crystal  case  method  remark  ⁶⁷Zn quadrupolar coupling constant C_Q [MHz]
low-density a-InGaZnO4 (ρ = 5.24 g/cm³)  Zn atom (bonded to 3 O; to 4 O without the defect; 2.92 Å from the defect) at an O vacancy holding one H (charge +1; as H on metal; the missing O was bonded to 1 In and 2 Zn; nearest metals Zn at 1.8 Å, In at 2.2 Å, Zn at 2.9 Å, Ga at 3.1 Å and Ga at 3.2 Å)  HSE06 on r2SCAN geometries  such values missed their lab check; a learned potential made the glass  53.3